DFT results

SiTe₂ (Ibam, #72) by hybrid DFT (HSE06) → calculated band gap 1.47 eV